Formula	Space group	Case	Method	Cleavage energy [J m-2]
F8Ge2Sn	C2/m	nanosheet, 2-layer stack	r2SCAN+rVV10+SOC	0.24